| crystal | space group | system | functional | remark | ¹⁸¹Ta anisotropic hyperfine parameter b (A∥ = a + 2b) [MHz] |
|---|---|---|---|---|---|
| monoclinic ZrO<sub>2</sub> | - | (O<sub>i</sub> + Ta<sub>Zr</sub>) complex, charge 0, spin 1/2, about C1 symmetry, nucleus: Ta with 7 O at 1.94 to 2.31 Å, part of the defect, 3.73 Å from the atom with the most spin | DD-PBE0 on HSE06 geometries | transition-metal guests' couplings missed their lab check; this charge is never the stable one; the isotropic part lacks core polarization | -0.21 |
| rutile SnO<sub>2</sub> | P4<sub>2</sub>/mnm | (Zn<sub>Sn</sub> + Ta<sub>Sn</sub>) complex, charge +1, spin 1, about C1 symmetry, nucleus: Ta with 6 O at 1.86 to 2.09 Å, part of the defect, 4.9 Å from the atom with the most spin | r2SCAN on HSE06 geometries | transition-metal guests' couplings missed their lab check; the isotropic part lacks core polarization; in a test radical the isotropic part was over 25% off the all-electron value | -0.09 |
| baddeleyite-type HfO<sub>2</sub> | - | (Ta<sub>Hf</sub> + Ba<sub>Hf</sub>) complex, charge -2, spin 1/2, about C1 symmetry, nucleus: Ta with 7 O at 1.94 to 2.35 Å, part of the defect and with the most spin | r2SCAN on HSE06 geometries | transition-metal guests' couplings missed their lab check; the orbital term is left out, and may be large; the isotropic part lacks core polarization; in a test radical the isotropic part was over 25% off the all-electron value | -58.2 |